vapor-phase addition reaction between Nb((CH3)3CN)(N(CH3)2)3 and N2H4 that yields Nb((CH3)3CNH)(N(CH3)2)3(NH2NH) / transition-state theory with Eckart tunneling on ωB97M-V//ωB97X-D3(BJ) (remark: not checked against measurements; may be far slower at low pressure) / log10 of the rate constant in cm³ molecule⁻¹ s⁻¹ (100 °C, high-pressure limit): -24.5 / log10 of the rate constant in cm³ molecule⁻¹ s⁻¹ (200 °C, high-pressure limit): -22.5 / log10 of the rate constant in cm³ molecule⁻¹ s⁻¹ (300 °C, high-pressure limit): -21.2 / log10 of the rate constant in cm³ molecule⁻¹ s⁻¹ (400 °C, high-pressure limit): -20.1
wet-chemical oxidation of silicon by an aqueous HF/H2O2 mixture as modeled at the Si-Si bond of the Si(SiH3)3-SiH3 cluster, 3 extra explicit H2O, preassociated etchant at 1 mol/L, multistep oxidation / ωB97M-V/C-PCM//B3LYP-D4 (remark: this method missed its lab check) / Gibbs energy barrier at 25 °C (largest rise from the reactants or any minimum reached first): 132.8 kJ/mol / log10 of the Eyring rate per bond in s⁻¹ (25 °C, 1 mol/L of preassociated etchant): -10.5
hydroxylated SrO-terminated (001) surface of tetragonal SrTiO3 with 3.3 Sr–Sr bridging OH/nm² and 3.3 lattice OH/nm², etch step *Ti + *OH + HF(g) + NH3(g) → *Ti-F + H2O(g) + NH3(g) (HF turning OH into H2O, with NH3 as the proton's relay, with its F going to Ti), 1.21 nm² surface cell / r2SCAN+rVV10 (remark: the saddle covers only a later part of the step; the surface is metastable, as it has a lower form) / O-Sr distance at the transition state (a bond that the reaction breaks, longer of two): 5.01 Å / lower bound on the transition state's imaginary frequency: 94 cm-1
Si-N bond breaking by H2O in the water-solvated SiF3-NHSi(CH3)3 cluster model of SiCN, model with 3 extra explicit waters, reacting associatively in pure water / ωB97M-V/SMD//B3LYP-D4 (remark: this method missed its lab check) / electronic energy of the reactant complex relative to the separated reactants: -24.6 kJ/mol / electronic energy of the first transition state relative to the separated reactants (Si-O forms): -28.7 kJ/mol / electronic energy of the first intermediate relative to the separated reactants (adduct): -37.4 kJ/mol / electronic energy of the second transition state relative to the separated reactants (H transfer): -25.3 kJ/mol / electronic energy of the second intermediate relative to the separated reactants (adduct): -38.1 kJ/mol / electronic energy of the third transition state relative to the separated reactants (H transfer): -37.6 kJ/mol
a-Ga-Zn-O (cation ratio Ga:Zn = 1:1), O atom (bonded to 1 Ga and 2 Zn; 2.93 Å from the defect) at an O vacancy holding two H (charge +2; as one H on metal and a hydroxyl; the missing O was bonded to 1 Ga and 2 Zn; nearest metals Ga at 1.7 Å, Zn at 2.1 Å, Zn at 2.1 Å, Zn at 2.9 Å and Zn at 3.8 Å) / HSE06 on r2SCAN geometries (remark: such values missed their lab check; a learned potential made the glass) / quadrupole coupling C_Q of ¹⁷O: 5.01 MHz
B_Si at the Σ5 (210)[001] STGB in diamond-cubic Si, substituting on the most compressed Si site, charge -1, one solute atom per 0.99 nm² / r²SCAN (remark: not checked against measurements; no finite-size charge correction) / segregation energy from a substitutional site in bulk Si (negative if bound): -0.16 eV
As-vacancy defect close to the HfO2-on-InAs(001) interface (InAs termination: In), interface 1 (HfO2 on the upper cation-terminated (001) face of InAs), 8.1 Å into InAs, bonded to 4 In / TASK (remark: one site in one model; the same calculation in HSE06 missed its lab check) / transition level above valence band of InAs (+1/-1): 0.49 eV
O vacancy with 2 added F atoms near the amorphous HfO2/amorphous SiO2 interface, 1.5 angstroms inside the SiO2 (amorphous) from interface 1 / HSE06 (remark: one site in one model; not checked against measurements) / binding energy (positive if bound) relative to 2 free F atoms (charge 0 before and after): 11.00 eV / binding energy (positive if bound) relative to 2 free F atoms (Fermi level at the VBM of amorphous HfO2): 4.15 eV / binding energy (positive if bound) relative to 2 free F atoms (Fermi level at mid-gap of amorphous HfO2): 9.70 eV / binding energy (positive if bound) relative to 2 free F atoms (Fermi level at the CBM of amorphous HfO2): 11.00 eV
diffusion of C along the Σ9 (114)[1-10] symmetric tilt grain boundary of fcc Ir / PBEsol (remark: the same calculation in r2SCAN missed its lab check) / segregation energy from its most stable site in bulk Ir (negative if bound): -1.74 eV
aqueous cleavage of the Si-N bond of SiCl(OH)2-NHSiH3 (a cluster model of nitride with leftover Cl) by HF2⁻ with NH4⁺, extra explicit H2O: 3, etchant: 1 mol/L, preassociated, mechanism: associative / ωB97M-V/C-PCM//B3LYP-D4 (remark: this method missed its lab check; ωB97M-V's Si-N barriers are far below those from measured etch rates) / Gibbs energy barrier at 25 °C (largest rise from the reactants or any minimum reached first): 37.8 kJ/mol / log10 of the Eyring rate per bond in s⁻¹ (25 °C, 1 mol/L of preassociated etchant): 6.2
hydroxylated monoclinic HfO2(-111), with 2.3 terminal OH and 2.3 bridging OH per nm², those unreacted O-H bonds that were held in place (5 per cell) around the step O-MoO2Cl* + H2O → O-MoO2(OH)* + HCl (earlier: MoO2Cl2 binds at O-H and loses Cl as HCl), 1.3 nm² cell / finite-field PBEsol (remark: not checked against measurements; the product may have lower forms; each bond is taken as a local mode) / summed infrared intensity of their stretches (after the step, field normal to the surface): 97 km/mol
h-BN (P63/mmc), B on N's site next to Si on B's site, at the measured lattice, charge 0, spin 1/2, about Cs symmetry, nucleus: B with 2 N at 1.45 to 1.46 Å and 1 B at 1.61 Å, 1.61 Å from the atom with the most spin, mean of 2 alike / HSE06 (remark: in a test radical the isotropic part was over 25% off the all-electron value) / principal ¹¹B hyperfine value (smallest in size): -14.0 MHz / principal ¹¹B hyperfine value (middle in size): -23.7 MHz / principal ¹¹B hyperfine value (largest in size): -24.8 MHz / core-polarization part of the isotropic ¹¹B hyperfine coupling: -2.31 MHz
reaction NH* → H* + N* on Al/Cu-terminated θ-CuAl2(101) / harmonic transition-state theory on RPBE//rev-vdW-DF2 / log10 of the forward rate constant in s⁻¹ (200 °C): -0.6 / log10 of the forward rate constant in s⁻¹ (300 °C): 1.8 / log10 of the forward rate constant in s⁻¹ (400 °C): 3.5
Re (P63/mmc), in tension along [0001], other stresses relaxed / r²SCAN (remark: not checked against measurements; in r2SCAN the structure is unstable, or nearly so, even before it's strained; earlier instabilities weren't tested) / engineering tensile strain at the peak stress: 20 %
W diffusion along the Σ19 (116)[1-10] symmetric tilt grain boundary in bcc Mo / RPBE (remark: the same calculation in r2SCAN missed its lab check; may depend on the cell's width) / activation energy in the easiest direction minus the bulk's: -2.72 eV / activation energy in the easiest direction minus the bulk's, plus the segregation energy: -2.72 eV
Si vacancy near the SiO2/4H-SiC(1-100) interface, 4H-SiC, 1.1 Å in from interface 2, bonding 3 C + 1 O / HSE06 (remark: one site in one model; shallow levels aren't counted; the defect moves or rebonds away from this site; includes a wider rearrangement of the stack; its rebonding leaves an atom further out short of a bond; a broken-symmetry spin state) / stable charge with the Fermi level at the VBM of 4H-SiC: 2 e / stable charge with the Fermi level at the CBM of 4H-SiC: -3 e
the reaction AlH3(N(CH3)3)* → AlH3* + N(CH3)3* on Al-terminated Al3Ta(110) precovered with 17.9 Ta per nm², 1.4 nm² cell / r2SCAN+rVV10//rev-vdW-DF2 (remark: the same calculation in rev-vdW-DF2 missed its lab check on clean surfaces' barriers; a bond is so stretched that an adsorbate may be little more than its pieces; an adsorbed state may be short-lived; it may split as it lands; further bonds break past the saddle) / activation barrier from the adsorbed reactant: 0.89 eV
a-In-Zn-O (cation ratio In:Zn = 2:1), O atom (bonded to 3 In and 1 Zn; 3.15 Å from the defect) at an O vacancy holding one H (charge -1; as H on metal; the missing O was bonded to 2 In and 2 Zn; nearest metals Zn at 1.8 Å, In at 1.8 Å, Zn at 2.3 Å, In at 2.3 Å and Zn at 3.3 Å) / r²SCAN (remark: not checked against measurements; a learned potential made the glass; the structure isn't a minimum in HSE06; it may ionize in a larger cell; metals trap two of the electrons, and in HSE06 such forms are almost never as stable as charge +1; without the cell's charged background, about 0.2 eV higher per unit of positive charge; with the core hole its sign may differ) / initial-state O 1s binding-energy shift (relative to its element's mean in the defect-free film): 0.04 eV / initial-state O 1s binding-energy shift (relative to the same atom without the defect): 0.26 eV
amorphous In-Ga-Zn-O (In:Ga:Zn = 1:4:1), Zn atom (bonded to 4 O at 1.92 to 2.04 Å), pristine, quenched model 6 / LAK on r2SCAN geometries (remark: such values missed their lab check; a learned potential made the glass) / quadrupole coupling C_Q of ⁶⁷Zn: -22.0 MHz
amorphous Ga-Zn oxide (Ga:Zn = 2:1), O atom (bonded to 3 Ga; 2.64 Å from the defect) (the higher in shift of 2 such) at an O vacancy holding one H (charge +1; as H on metal; the missing O was bonded to 2 Ga and 1 Zn; nearest metals Zn at 1.7 Å, Ga at 1.8 Å, Ga at 3.1 Å, Ga at 3.3 Å and Ga at 3.3 Å) / r²SCAN (remark: not checked against measurements; a learned potential made the glass; without the cell's charged background, about 0.2 eV higher per unit of positive charge; with the core hole its sign may differ) / initial-state O 1s binding-energy shift (relative to its element's mean in the defect-free film): 0.39 eV / initial-state O 1s binding-energy shift (relative to the same atom without the defect): 0.04 eV
Ru(0001)-(2×2) with 0.25 ML of O in hcp sites, O atom (bonded to S, and to Ru of the surface) of intact adsorbed SO2, areal coverage of 0.99 per square nanometer / r2SCAN on r2SCAN+rVV10 geometries / Bader charge of O (ground state): -1.15 e / Bader charge of O (with the core hole, counting its charge): -0.75 e / adsorbate's gain of Bader electrons with the core hole (which overstates the charge transfer): 0.75
(0001) surface of β-Si3N4 with OH and NH coverages of 6.0 and 6.0 nm⁻², N atom (in C11H24HfN3; bonded to 2 C and Hf; N-C 1.45 Å, N-Hf 2.03 Å) of reacted HfCp(NMe2)3 (turned into C11H24HfN3 (with H from the slab, on O)), areal coverage of 0.67 per square nanometer / r2SCAN on r2SCAN+rVV10 geometries (remark: the surface is metastable, as it has a lower form; other products may be lower) / Bader charge of N (ground state): -1.27 e / Bader charge of N (with the core hole, counting its charge): -1.19 e / adsorbate's gain of Bader electrons with the core hole (which overstates the charge transfer): 0.10
the reaction Si2H6* → SiH3SiH2* + H* on Co/Si-terminated CoSi(100) precovered with 1.9 (EtCp) per nm², 1.56 nm² cell / harmonic transition-state theory on optB88-vdW//rev-vdW-DF2 (remark: the same calculation in rev-vdW-DF2 missed its lab check on clean surfaces' barriers; it may split as it lands) / log10 of the forward rate constant in s⁻¹ (200 °C): 10.3 / log10 of the forward rate constant in s⁻¹ (300 °C): 10.8 / log10 of the forward rate constant in s⁻¹ (400 °C): 11.2
glassy LaAlO3, reaction Al-O + HCl → Al-Cl + H-O of one molecule with one Al-O bond, one 1.74 Å Al–O bond chosen for a low transition state, attacked Al bonded to 4 O, leaving O bonded to 2 Al and 1 La at 114° and 139° to the bond, in the product / r2SCAN+rVV10 (remark: a learned potential made the glass; other bonds change too; the molecule falls apart with no barrier; the attacked bond doesn't fully break) / distance from the attacked Al to the leaving O: 1.86 Å / distance from the attacked Al to the molecule's Cl: 2.78 Å / distance from the molecule's Cl to the transferred H: 2.77 Å / distance from the leaving O to the transferred H: 0.99 Å
thermal ALD of Mo2N on Mo/N-terminated β-Mo2N(001) from Mo(N(CH3)2)4, then N2H4, doses: 10 Pa for 2 s then 100 Pa for 10 s, with 5 s purges / a mean-field microkinetic model on RPBE//rev-vdW-DF2 (worse than guessing on published processes) (remark: this model missed its lab check; the model lacks some of a nitride's states, so a lack of growth may be false; the model has no sink for the precursor's carbon, so any that stays limits growth; saturation is unsure, as dense layers rebuild the surface; no growth of Mo2N; that may be false, as this functional puts deposition too far uphill) / net Mo growth per cycle (100 °C): 0.00 atoms/nm² / net N growth per cycle (100 °C): 0.00 atoms/nm² / net Mo growth per cycle (200 °C): 0.00 atoms/nm² / net N growth per cycle (200 °C): 0.00 atoms/nm² / net Mo growth per cycle (300 °C): 0.00 atoms/nm² / net N growth per cycle (300 °C): 0.00 atoms/nm²
polar orthorhombic (Pca21) Hf0.5Zr0.5O2 with Be on 3.12% of the cation sites and compensating vacancies on 1.56% of the O sites, (001) film at -2% biaxial strain, one quasi-random Zr16Hf15BeO63 cell, lowest unconstrained path found for polarization reversal in 32 formula units / r2SCAN+rVV10 (remark: not checked against measurements) / switching barrier: 28.2 meV per formula unit
Ru on the Si site at the (011) twin boundary in MnP-type NiSi, solute concentration per unit boundary area: 1.51 nm⁻² / r²SCAN / shortest Ru-Ni distance: 2.46 Å / shortest Ru-Si distance: 2.46 Å / Bader charge of the Ru solute: -0.35 e / expansion normal to the boundary, relative to the clean one: 0.07 Å
(101) face of α-cristobalite (SiO2) bearing 4.9 single silanols (≡Si–OH) per square nanometre, reaction In-O-H* + SiMe3(NMe2) → In-O-SiMe3* + HNMe2 (next cycle's ligand exchange; following O-H* + InMe3 → O-InMe2* + CH4 and then O-InMe2* + H2O → O-InMe(OH)* + CH4 and then O-InMe(OH)* + H2O → O-In(OH)2* + CH4; the grafted In is bonded to one O and one OH of the surface), 1.63 nm² supercell / r2SCAN+rVV10 (remark: the saddle covers only a later part of the step; the starting surface has a lower form) / H-N distance at the transition state (a bond that the reaction forms): 1.03 Å / Si-O distance at the transition state (a bond that the reaction forms): 1.86 Å / H-O distance at the transition state (a bond that the reaction forms): 1.13 Å / O-H distance at the transition state (a bond that the reaction breaks, shorter of two): 1.29 Å / O-H distance at the transition state (a bond that the reaction breaks, longer of two): 1.87 Å / Si-N distance at the transition state (a bond that the reaction breaks): 2.00 Å
dissociation of adsorbed CH2CHNH2 into CHCHNH2* and H* on Al-terminated NiAl(100) / harmonic transition-state theory on optB88-vdW//rev-vdW-DF2 (remark: the same calculation in rev-vdW-DF2 missed its lab check on barriers) / log10 of the forward rate constant in s⁻¹ (200 °C): 0.8 / log10 of the forward rate constant in s⁻¹ (300 °C): 3.0 / log10 of the forward rate constant in s⁻¹ (400 °C): 4.5 / log10 of the backward rate constant in s⁻¹ (300 °C, per site at unit coverages): -0.4 / log10 of the reaction probability per collision from the gas (300 °C): 0.0
(001) CuCl2, reaction Cu(Me2amd)2* → Cu vacancy + Cu(Me2amd)2(g) (Me2amd = N,N'-dimethylacetamidinate) at a top Cu atom (originally bonded to 4 Cl), 1.67 nm² surface cell / r2SCAN+rVV10 (remark: not checked against measurements; a lower magnetic state may exist; a state is an ion pair, not a neutral adsorbed molecule; a state may be metastable; an electron also moves, which the equation doesn't show; its electronic state is in doubt) / desorption energy of the etch product: 2.49 eV
V_O defect in the interface region of GeO2 on Ge(001), 5.1 Å into the amorphous GeO2 from interface 2, total charge 0, reaction: Ge-Ge + H2O → Ge-OH + H-Ge / HISS + transition-state theory with a kT/h prefactor (remark: one path at one site in one model; may include a change elsewhere in the stack; not checked against measurements) / log10 of the zero-point-corrected forward rate per second (at 125 °C): 3.9 / log10 of the zero-point-corrected forward rate per second (at 400 °C): 7.8 / log10 of the zero-point-corrected reverse rate per second (at 125 °C): -9.6 / log10 of the zero-point-corrected reverse rate per second (at 400 °C): -0.2
single Ir adatom on bare C54-TiSi2(001) / r2SCAN+rVV10 (remark: this method missed its lab check on metal adatoms; a lower site may have been missed; the adatom is metastable, as it's lower once it enters or rearranges the surface; the thin slab distorts; the surface is metastable, as it has a lower form) / adsorption energy from the free atom (negative if bound): -7.614 eV